Simulation summary

* bixbyite In2O3 [Ia-3], O_i-O_i pair, q = +1, S = 1/2, approximately C1 symmetry: PBEsol on HSE06 geometries integrated spin density summed over all In sites 0.00 electrons, integrated spin density summed over all O sites 1.00 electrons